First-principles data

a learned potential, which relaxed it where DFT didn't run on Ti6ZnGa (Fm-3m) finished: MLFF-relaxed volume = 16.26 Å3/atom, MLFF formation energy at the MLFF-optimized geometry = -0.198 eV/atom, energy above hull (E_hull) from relaxation with only a machine learning interatomic potential = 25 meV atom⁻¹
r²SCAN+rVV10 run on Tl3PaSe4 (P2/c, No. 13) finished: magnetization M = 0.00 μB/atom
r2SCAN run on Sr2As2O2Se3 (C2/c, No. 15) finished: magnetization M = 0.00 μB/atom
r2SCAN run on ordered Ba0.25Ca0.75 (P4/mmm, No. 123) finished: enthalpy of formation = 0.03 eV/atom
r²SCAN+rVV10 run on LuTaO4 (I41/a) finished: density = 9.92 g/cm3, E_compound − E_competing phases = 13 meV atom⁻¹, E_coh per atom = 7.62 eV/atom [measured: LuTaO4 (phase not stated): density 9.75 g/cm³]
r2SCAN run on ZrGeSb (P4/nmm, No. 129) finished: G-modulus = 78 GPa, elastic modulus = 188 GPa
PBEsol+DMFT at 600 K with a fixed double counting, paramagnetic run on CoV2O4 (I41/amd, No. 141), double counting: fixed, kelvin: 600 finished: DMFT spectral gap in the paramagnetic state = 0.3 eV, max. long-lived local moment m_z (DMFT, PM phase) = 2.8 μ_B, largest single-axis instantaneous local moment from dynamical mean-field theory = 2.81 μ_B
r²SCAN+U run on tavorite Fe(SO4)F (C2/c, No. 15) finished: degree of spin polarisation of a current flowing in the best direction = 0.0 %, largest altermagnetic band splitting = 0.00 eV, average altermagnetic (AM) splitting of opposite-spin bands = 0.000 eV, stabilization energy of the best altermagnetic state over the best non-altermagnetic state = -5.2 meV per magnetic atom
r2SCAN run on GdPt (Cmcm, No. 63) finished: G-modulus = 31 GPa, elastic modulus = 85 GPa
r2SCAN run on La2RhSn4 (P-1, No. 2) finished: enthalpy of formation = -0.79 eV/atom
r²SCAN+rVV10 run on CaMgP2Se6 (R3, No. 146) finished: density = 3.92 g/cm3, E_compound − E_competing phases = 28 meV atom⁻¹, E_coh per atom = 3.60 eV/atom
r²SCAN+D4 run on LiOH·H2O (Pm) finished: E_compound − E_competing phases = 20 meV atom⁻¹
r2SCAN run on ScMnNi2Sb2 (I-42d, No. 122) finished: enthalpy of formation = -0.64 eV/atom
HSE06 run on LiMnO2 (Pmmn) finished: calculated direct gap E_g^dir = 3.56 eV, density = 4.25 g/cm3 [measured: density 4.2 g/cm³ (orthorhombic)]
r2SCAN run on GdPdIn (P-62m, No. 189) finished: calculated E_g after H filling = 0.00 eV
r²SCAN+rVV10 run on AcSe (P63/mmc, No. 194) finished: largest site-resolved magnetic moment = 0.14 μ_B, J_s = 0.00 T, magnitude of the spin polarisation of the Fermi-level density of states = 0.0 %, lowest energy among non-FM spin configurations, referenced to FM = -50.6 meV per magnetic atom